Calculated properties

Within DFT (PBEsol), monoclinic SnCdGe2N4 (space group Cm) (in the SnZnGe2N4 lattice) is found to have a mean nearest-neighbour distance of 1.928 angstrom and an average distance from the Cd site to its 3 nearest neighbors of 2.334 angstrom. triclinic AlCu (space group P-1) was studied in r2SCAN+D4, where its DOS within ~0.2 eV of EF equals 0.201 states/eV per atom.